Calculated properties

optB88-vdW gives HfGe (Pnma) (remark: doubtful: it includes the strain energy of another functional's geometry) an E$_{f}$ of -0.56 eV atom⁻¹.

PBEsol predicts that TaNbV2Cr2 (Imm2) (1 + 1 superlattice) has an E$_{f}$ of -0.13 eV atom⁻¹.